Calculated properties

Q: What does scalar-relativistic r2SCAN give for a single gas-phase pair of neutral Xe and Re atoms (lowest-energy spin-unrestricted solution found)?
A: The twice the total spin projection (2S_z) at 2.6 Å is 5, the twice the total spin projection (2S_z) at 2.8 Å is 5, the twice the total spin projection (2S_z) at 3 Å is 5, the twice the total spin projection (2S_z) at 3.25 Å is 5, the twice the total spin projection (2S_z) at 3.5 Å is 5 and the twice the total spin projection (2S_z) at 3.75 Å is 5.